The reaction C2H5O* → C2H4O + H* at a full inhibitor layer of ethanol (bound by EtOH → C2H5O* + ½ H2; 5.4 per nm²) on bare Co(0001) surface (lateral cell area: 1.47 nm²) was studied in r²SCAN+rVV10, where its transition-state Bader charge of the reacting C atom equals 0.51 e, its transition-state Bader charge of the reacting O atom equals -1.17 e and its transition-state Bader charge of the reacting H atom equals -0.14 e.
The reaction [C4H10O3Si]H* + RuO4 → [C4H10O3Si]ORuO2(OH)* at a full inhibitor layer of butyltrihydroxysilane (bound by Si(nBu)(OH)3 → SiC4H11O3* + ½ H2; 5.6 per nm²) on TiN (100), bare (lateral cell area: 1.78 nm²) was studied in r²SCAN+rVV10, where its transition-state Bader charge of the reacting C atom equals -0.06 e and its transition-state Bader charge of the reacting H atom equals 0.44 e.
The reaction Hf(MeCp)2Me2 → C14H19Hf* + H* (by C-H scission; Hf(MeCp)2Me2 = dimethylbis(methylcyclopentadienyl)hafnium) at a full inhibitor layer of acetylacetone (enol) (bound by Hacac → C5H7O2* + ½ H2; 2.7 per nm²), less one molecule per cell, on bare W(110) surface (lateral cell area: 1.48 nm²) was studied in r²SCAN+rVV10, where its transition-state Bader charge of the reacting C atom equals -0.49 e and its transition-state Bader charge of the reacting H atom equals -0.07 e.